Calculated properties

Calculations on a (001) slab of F8 Zn2 Zr1 (C2/m) (4.3 Å thick film) with hybrid DFT (HSE06) yield an ionization energy of 9.87 eV.
Calculations on a neutral Pd monovacancy (site 3 of 5) in Ag1 Nb1 Pd14 (P4/mmm) (32 atoms per supercell) with DFT (PBEsol) yield a density of states within about 0.4 eV of the Fermi level of 1.110 states/eV per atom.
Calculations on a neutral Cu vacancy (site 2 of 2) in SrCu (Pnma) (32-atom cell, Cu-rich) with BEEF-vdW (remark: doubtful: it includes the strain energy of another functional's geometry) yield a formation energy of 0.44 eV.
Calculations on Al4 Cr3 (I4/mmm) with DFT (PBEsol) yield a volume of 13.2 Å³ per atom.
With DFT (r2SCAN), we obtain for a (10-10) slab of Ga1 Mg2 (P-62m) (14.0 Å thick film) a surface energy of 0.69 J/m².
Calculations on vanadium on the Ti site in Cd1 K2 O4 Ti1 (I-4) (1 out of 4) with DFT (r2SCAN) yield a substitution energy of 2.25 eV.
Calculations on Bi substituting for Te (site 1 of 3) in a sheet of V2Te3 (5.56% Bi) with DFT (r2SCAN) (remark: doubtful) yield a work function of 4.63 eV.
With TASK, we obtain for Mg1 Ni4 Ti1 (F-43m) a density of states within about 0.4 eV of the Fermi level of 0.774 states/eV per atom.